compound  space group  method  result
Sr4CaO5  R-3m  HSE06  calculated minimum direct energy gap 4.99 eV; crystallographic density Dx 4.76 g/cm3; E_hull (compound itself excluded from the hull) 17 meV per atom
BaScF5  C2/c  HSE06  calculated minimum direct energy gap 8.39 eV
CaGeN2  I-42d  HSE06  calculated minimum direct energy gap 4.03 eV; calculated band gap including spin-orbit coupling 4.03 eV
CaZnTeSe  R3m  HSE06  calculated minimum direct energy gap 2.42 eV; calculated band gap including spin-orbit coupling 2.11 eV
Ag3In(PO4)2  C2/m  HSE06  calculated minimum direct energy gap 3.29 eV
SnVO4  I41md  HSE06  calculated minimum direct energy gap 2.76 eV; crystallographic density Dx 5.96 g/cm3; E_hull (compound itself excluded from the hull) 50 meV per atom
olivine-type Mg2SiS4  Pnma  HSE06  calculated minimum direct energy gap 4.02 eV
Ba2MgCl6  P212121  HSE06  calculated minimum direct energy gap 6.38 eV
Zn2SiS4  I-4  HSE06  calculated minimum direct energy gap 4.01 eV
ScSbS3  P21/m  HSE06  calculated minimum direct energy gap 1.72 eV
CuTe7Se8O32  P1  HSE06  calculated minimum direct energy gap 3.72 eV
RaPbCl2F2  P4mm  HSE06  calculated minimum direct energy gap 5.20 eV; calculated band gap including spin-orbit coupling 4.58 eV; crystallographic density Dx 6.50 g/cm3; E_hull (compound itself excluded from the hull) 26 meV per atom